HI(ads) on clean Rh(111), coverage 1.01 per nm², intact; rev-vdW-DF2 (remark: at best metastable, as a reacted form is lower in r2SCAN+rVV10); shortest interfacial I-Rh bond, adsorbate I to substrate Rh 2.65 Å
SiCl3I on Si-terminated RhSi(011) (MnP prototype, axes b < a < c); rev-vdW-DF2; nearest-neighbour I_ads–Rh_surf distance 2.89 Å; largest Cl-Si bond length inside the adsorbate 2.06 Å; intramolecular Si–I bond length of the adsorbed species 2.50 Å